{"formula": "Yb3Zn3Bi4", "sg": "I-43d", "xc": "r²SCAN", "calculated density [g/cm³]": 9.99, "energy relative to competing phases [meV/atom]": 46, "cohesive energy E_c [eV atom⁻¹]": 2.49, "Fermi-level density of states [per eV per atom]": 0.16}